First-principles data

According to r²SCAN, Ba2LaPt4Sn3 in P-4m2 has a λ at the reflectance dip of 440 nm and a R at the reflectance dip of 34 %. At the r²SCAN level, CrCo2Ni in P4/mmm, no. 123 shows a λ at the reflectance dip of 400 nm and a R at the reflectance dip of 64 %.